{"compound": "Ca1 Pd8 (3 0 1) surface", "space_group": "I4/mmm, no. 139", "method": "r2SCAN", "surface energy per unit area [J/m^2]": 1.31}